formula & symmetry & system & method & remark & result \\
\hline
GaInO$_4$Zn & P2/m & O monovacancy neighboring Al on the Ga site, ordered cation arrangement, O site bonded to 1 Ga and 3 In at 2.15 Å on average, net magnetization 0 μB (q = +2), 1 μB (q = +1) & HSE06 & one charge is never the lowest (negative U); the pair isn't bound at some charges; such values missed their lab check & Franck–Condon relaxation energy in charge state +2 after a vertical transition from charge state +1 0.95 eV; Huang–Rhys S of the final charge state +2 after a vertical transition at the geometry of charge state +1 35; effective vibrational energy ħΩ of the charge +2 state along the +2/+1 configuration coordinate 22 meV; effective vibrational energy ħΩ of the charge +1 state along the +2/+1 configuration coordinate 19 meV; 0 K emission peak width (FWHM) for capture of a VBM hole by the +1 charge state 0.45 eV \\
the reaction SiCl3* → SiCl2* + Cl* on Si-terminated ZrSi2(021) (axes c < a < b) & - & - & r2SCAN+rVV10//rev-vdW-DF2 & not checked against measurements & energy of reaction with all species adsorbed separately -0.72 eV \\
monoclinic (P21/c) Hf0.5Zr0.5O2 & - & clamped to the polar phase's (101) plane at -1% biaxial strain, in its own lowest orientation, one quasi-random Hf16Zr16O64 cell & r2SCAN+rVV10 & the monoclinic phase is strongly distorted & average Z*$_{Born}$(Hf) 5.29 e; average Z*$_{Born}$(Zr) 5.35 e; average Z*$_{Born}$(O) -2.66 e \\
Al$_2$O$_3$(0001) (α phase, clean surface) & - & surface Al atom (bonded to 3 O, and to C of the adsorbate; 0.4 Å above the adsorbate-free surface's top heavy atom; one of 2 alike) beside intact adsorbed AlMe2(OiPr), areal coverage of 0.73 per square nanometer & r2SCAN ΔSCF on r2SCAN+rVV10 geometries & its lab check passed, but had no case like this; its calibration, in a metal, may not carry over; at best metastable, as a reacted form is lower & BE(Al 2p3/2) relative to E$_{vac}$ of the surface prior to adsorption (single-line experimental calibration) 78.87 eV \\
cleavage of HCl* to Cl* + H* on Mo(110) with a preadsorbed C adlayer of areal density 5.3 nm⁻² & - & surface cell area 1.12 nm² & harmonic transition-state theory on RPBE//rev-vdW-DF2 & the layer has a lower arrangement that the search missed; any barrier to entering the layer is left out; the saddle is mainly another motion than the bond's breaking & log10(reaction probability per collision from the gas) at 300 °C, site blocking by the layer ignored -2.5 \\
amorphous In2O3 & - & In atom (bonded to 5 O; to 6 O without the defect; 2.74 Å from the defect) at an O vacancy (charge +2; the missing O was bonded to 4 In; nearest metals In at 2.1 Å, In at 2.2 Å, In at 2.3 Å, In at 2.7 Å and In at 3.5 Å) & LAK on r2SCAN geometries & such values missed their lab check, which had only other elements; a learned potential made the glass; the structure isn't a minimum in HSE06; includes a lasting rearrangement of the glass & ¹¹⁵In quadrupolar coupling constant C_Q 238 MHz \\
layer of adsorbed I atoms on Si/Ti-terminated C54 TiSi$_2$(131) (lattice parameters a < b < c) & - & surface cell area 1.11 nm² & harmonic free energies on optB88-vdW//rev-vdW-DF2 & not checked against measurements; rough, and ignores reactions & equilibrium surface coverage at 200 °C under 10 Pa of I2 5.4 per nm²; equilibrium surface coverage at 300 °C under 10 Pa of I2 5.4 per nm²; equilibrium surface coverage at 400 °C under 10 Pa of I2 5.4 per nm² \\
deposition of MoSi$_2$(s) from MoCl$_5$(g) and 13/8 Si$_2$H$_6$(g), releasing 5/4 SiCl$_4$(g) and 39/8 H$_2$(g) & - & - & ωB97M-V with measured sublimation enthalpies and rev-vdW-DF2's formation energy of the solid & this method missed its lab check & ΔH_298K for the reaction -7.16 eV \\
Si(111) with every top Si atom bearing a single H & - & etch step (*Si)SiH3 + HCl(g) → *SiH + SiH3Cl(g) (HCl breaking the last Si-Si back bond), 1.15 nm² surface cell & transition-state theory on rev-vdW-DF2//r2SCAN+rVV10 & r2SCAN+rVV10 missed its lab check on barriers & log10 of the pseudo-first-order rate constant in s⁻¹ per free site, from the gas at 1 Torr and 25 °C -17.5; log10 of the pseudo-first-order rate constant in s⁻¹ per free site, from the gas at 1 Torr and 250 °C -9.0; log10 of the pseudo-first-order rate constant in s⁻¹ per free site, from the gas at 1 Torr and 600 °C -4.4; base-10 logarithm of the forward rate constant in s⁻¹ at 25 °C, with the adsorbed state as the initial state -10.5 \\
S_Si at the Σ11 (113)[1-10] symmetric tilt grain boundary in CaF2-type CoSi$_2$ & - & Γ = 1/0.94 atoms/nm² & r2SCAN & not checked against measurements & solute binding energy at the most stable site relative to a substitutional site in bulk CoSi$_2$, negative if bound -0.36 eV \\
HfO$_2$(-111) (monoclinic, clean surface) & - & one impact of a neutral 5 eV F atom, incident along the normal, on a line that passes 0.80 Å from O 1.2 Å below the top and 1.59 Å from Hf 1.2 Å below the top, slab at 0 K & r2SCAN molecular dynamics & the total energy wasn't well conserved; one trajectory, not a mean & largest recoil energy imparted to any one oxygen atom of the target 2.79 eV; largest recoil energy imparted to any one hafnium atom of the target 0.51 eV \\
N adsorbed on clean Al(111), coverage 14.5 nm⁻² & - & reaction N(g) → N(surface), 0.83 nm² surface cell & r2SCAN+rVV10 & this method missed its lab check; a rebuilt layer, which a real surface needn't reach & average reaction energy from zero to this coverage -7.02 eV \\
2-atom Cu cluster on Ru(0001), with a full layer of H in fcc hollows & - & most favorable lying-down configuration & r2SCAN+rVV10 & - & minimum intra-cluster Cu-Cu bond length 2.41 angstrom; d$_{min}$(H_surf) 1.81 angstrom; q$_B$(cluster) 0.55 e; cluster-projected net spin moment, Hirshfeld scheme 0.0 Bohr magnetons; cluster–substrate binding energy excluding the relaxation of the detached cluster (positive = bound) 3.92 eV \\
SiBr$_3$N(CH$_3$)$_2$ on Si-terminated tetragonal WSi$_2$(112) & - & - & RPBE//rev-vdW-DF2 & the same calculation in rev-vdW-DF2 missed its lab check & E$_{ads}$ (negative if bound) 0.41 eV; formation energy referenced to gas-phase CH$_4$, NH$_3$, SiH$_4$, HBr and H$_2$ 0.33 eV \\
tetragonal (P42/nmc) Hf0.5Zr0.5O2 with uncompensated vacancies on 1.56% of the O sites & - & clamped to the polar phase's (111) plane at -2% biaxial strain, in its own lowest orientation, one quasi-random Hf16Zr16O63 cell & r2SCAN+rVV10 & the tetragonal cell is distorted, and is tetragonal only on average & volume/cation 34.08 Å3; mean biaxial stress (tension positive) 1.7 GPa \\
an isolated pair of neutral Cl and K atoms & - & lowest electronic state found, spin-unrestricted & scalar-relativistic ωB97M-V & unlike r2SCAN's & N$_α$ − N$_β$ at R = 0.25 Å 2; N$_α$ − N$_β$ at R = 1 Å 0.00 \\
wurtzite-structure AlN with 8.33% of its cation sites occupied by Y & - & (0001)-oriented film at +3% biaxial strain, single Al$_{44}$Y$_4$N$_{48}$ special quasirandom structure & r2SCAN+rVV10 & this method missed its lab check & electromechanical coupling coefficient k_t² 17.6 % \\
Rh(CH$_2$CHCH$_2$)$_3$/Rh(111) adsorption system & - & - & r2SCAN+rVV10//rev-vdW-DF2 & the same calculation in rev-vdW-DF2 missed its lab check; the slab's lower magnetic state isn't used & E$_{ads}$ (negative if bound) -1.62 eV; ΔE$_f$ (vs. Rh(s), CH$_4$(g), H$_2$(g)) 9.87 eV \\
the reaction Al(CH3)2Br* → Al(CH3)2* + Br* on Al-terminated Al3Ta(110) & - & - & harmonic transition-state theory on rev-vdW-DF2 & this method missed its lab check on barriers & log10(k$_1$/s⁻¹), forward step, T = 200 °C 8.2; log10(k$_1$/s⁻¹), forward step, T = 300 °C 8.9; log10(k$_1$/s⁻¹), forward step, T = 400 °C 9.4; log10(k$_{rev}$/s⁻¹) at 300 °C, per site at unit coverages 11.0; reactive sticking coefficient at 300 °C (log10) 0.0 \\
t-phase (P42/nmc) ZrO$_2$ with Nb dopants on 12.5% and compensating vacancies on 3.12% of the cation sublattice & - & unstressed, disorder represented by a single Zr$_{27}$Nb$_4$O$_{64}$ quasirandom cell & r2SCAN+rVV10 & not checked against measurements & short lattice constant of the pseudocubic cell 5.060 angstrom; pseudocubic lattice parameter b$_{pc}$, with a$_{pc}$ ≤ b$_{pc}$ ≤ c$_{pc}$ 5.075 angstrom; longest pseudocubic axis 5.227 angstrom \\
the gas-phase dissociative electron attachment e⁻ + NbEtF4 → NbF4 + C2H5⁻ & - & - & r2SCAN-D4//ωB97X-D3(BJ) & not checked against measurements & thermodynamic threshold energy at 0 K 2.63 eV \\
w-GaN:(Zn,O) with Zn substituting 8.33% of cations and O substituting 8.33% of anions & - & 0 GPa, one Ga$_{44}$Zn$_4$N$_{44}$O$_4$ quasirandom supercell, spatially uniform +P to −P switching through P6_3/mmc & LDA & - & switched charge density along c divided by two (P$_s$) 132.2 μC/cm² \\
O in place of N in the a-ZrO$_2$ stack between TiN(001) electrodes & - & electrode side of interface 1, 4.2 Å from the interface, 6 Ti neighbours, 8.6×10¹³ /cm² & LAK & one site in one model & atoms-in-molecules (AIM) net charge on the oxygen atom -1.48 e \\
gas-phase reaction Hf(SiMe3)(OMe)3 → Hf(OMe)3 + SiMe3 & - & - & ωB97M(2)//PBE0-D3(BJ) & not checked against measurements & bond dissociation energy at 298 K (as an enthalpy) 266.5 kJ/mol \\